Calculated properties

Calculations on Cd₃Zn₂S₅ (R3m) (+1% [112̄0] uniaxial strain) with Stillinger-Weber (force field) yield a strain energy of 0.727 meV/atom and a uniaxial stress σ (positive in tension) of 1.063 GPa.